Computed values

We ran SCAN on a neutral He interstitial in Al2CO in I-42d (32-atom cell, from the pure elements) (remark: doubtful: it includes the strain energy of another functional's geometry) and found that its formation enthalpy is 2.35 eV.

When Se-site O (site 1 of 2) in Pb7S2Se3Te2 in P-1 (1/6 substitution) is calculated with BEEF-vdW (remark: doubtful: it includes the strain energy of another functional's geometry), the substitution energy is -0.49 eV.

We ran DFT-HSE06 on a (110)-oriented ScNi surface in Pm-3m (t_film = 17.7 Å) and found that its calculated band gap E_g is 0.00 eV.

When Cl substituting for P in wurtzite BP in P63mc (1 in 36) is calculated with DFT-r2SCAN, the lattice parameter along the a axis is 3.204 Å, the lattice parameter c is 5.300 Å, the average distance from the dopant site to its 4 nearest neighbors is 2.258 Å and the volume change per atom is 0.919 %.

When Ta-site Hf in TaRhCo4 in F-43m (1/4 substitution) is calculated with DFT-r2SCAN, the substitution energy is -0.61 eV.

When a neutral Ni-on-Sb antisite in Ba3NiSb2O9 in P-3m1 (supercell size: 30 atoms, reference: pure elements) is calculated with DFT-r2SCAN (remark: doubtful), the formation enthalpy is 4.73 eV.

When a neutral Mg vacancy (site 2 of 2) in Mg2HfSnO6 in R3 (supercell size: 40 atoms, reference: pure elements) is calculated with DFT-r2SCAN, the formation enthalpy is 9.26 eV.

We ran DD-r2SCANH on Al-site Zr in Rh2O3(II)-type Al2O3 (1/16 substitution) (remark: doubtful: differences from other cells or methods may come from unequal k-meshes, smearings or other settings) and found that its largest local magnetic moment (spin contribution) is 0.495 μB.